SrZr2CN2 [R-3m] by r²SCAN -> formation energy from the elements -1.36 eV per atom
CuO2 [#14] by r²SCAN+U+rVV10 -> calculated smallest direct band-gap energy Eg,dir 1.54 eV
CsGaSb2 [#67] by r²SCAN+rVV10 -> magnetic moment 0.00 μ_B/atom
AsO5V(101) surface [#62] by r²SCAN+rVV10 -> ionisation energy 7.53 eV
Mn2Sc2O7 [Fd-3m] by r²SCAN -> maximum local magnetic moment 2.54 μ_B, magnetisation μ0M 0.64 T, E(lowest non-FM order) − E(FM) 1 meV per magnetic atom
O25TiV9 [#1] by r²SCAN+U -> elastic shear modulus 27 GPa, Young's modulus E 62 GPa
AgS14Ta6Ti [#176] by r²SCAN -> elastic shear modulus 25 GPa, Young's modulus E 65 GPa
Tl2Si2O7 [C2/m] by HSE -> calculated electronic band gap 2.66 eV
LaRu3SnZr4(001) surface [#129] by r²SCAN -> E_surf 0.56 J m⁻²
C15b Laves phase CaMgNi4, H at an interstitial site by r²SCAN -> binding energy of a single interstitial H atom 0.31 eV, relaxation volume of one H interstitial 5.3 Å^3, ΔM_tot of the cell on adding one H atom -0.65 μ_B
Ti8Ge15OsO48 [P1] by HSE -> crystal density 4.33 g/cm³
Ag2Cl4HfI2 [#2] by r²SCAN+rVV10 -> calculated electronic band gap 2.53 eV
Cu3Ga4Ge2Ni8Sn2 [#6] by r²SCAN (remark: −0.94 eV and −0.97 eV on other faces) -> r2SCAN adsorption energy of H relative to that of CH3 -1.24 eV
ordered Cd0.25Zn0.75S [#31] by r²SCAN+rVV10 -> B0 76 GPa
LaRbTe3Zn [#63] by r²SCAN -> formation energy from the elements -1.35 eV per atom
B36TmV17 [#191] by r²SCAN -> decomposition energy (negative if stable) 33 meV/atom, density of states at the Fermi energy 0.42 per eV per atom
As2Mg2Zn [#105] by r²SCANh -> magnetic moment 0.00 μ_B/atom
ThPS [P4/nmm] by r²SCAN+rVV10 -> elastic shear modulus 53 GPa, Young's modulus E 138 GPa
MoN24Ta3W12 [#162] by GGA-PBEsol -> elastic shear modulus 193 GPa, Young's modulus E 468 GPa
Al4Fe3Mn(101) surface [#139] by r²SCAN -> E_surf 1.71 J m⁻²
Al2MgP2S [#31] by HSEsol -> magnetic moment 0.00 μ_B/atom
KMo2O4 [#2] by r²SCAN -> crystal density 5.08 g/cm³, decomposition energy (negative if stable) 32 meV/atom, cohesive energy Ec 5.40 eV per atom
InNdNi4(110) surface [#216], NSP calculation by r²SCAN -> E_surf 1.46 J m⁻²
O7Sn2Sr3 [#63] by HSE -> calculated electronic band gap 4.14 eV
Hf3Si3V2(10-10) surface [#193] by r²SCAN -> work function φ 4.85 eV
BaCIr2 [#123] by r²SCAN -> atomic volume 20.8 A^3/atom
Li2Si4O9 [Pmc21] by r²SCAN+rVV10 -> crystal density 2.48 g/cm³, decomposition energy (negative if stable) 12 meV/atom, cohesive energy Ec 6.11 eV per atom
Ca3Pt2(20-3) surface [#12] by r²SCAN -> work function φ 2.51 eV
AlW3 [#123] by r²SCAN -> magnetic moment 0.00 μ_B/atom
LiCuO2 [P-1], no spin by r²SCAN+U+rVV10 -> calculated smallest direct band-gap energy Eg,dir 0.94 eV
Ca2Pt [#62] by r²SCAN -> magnetic moment 0.00 μ_B/atom
AsBaInTe [#14] by r²SCAN+rVV10 -> crystal density 5.63 g/cm³, decomposition energy (negative if stable) 218 meV/atom, cohesive energy Ec 3.62 eV per atom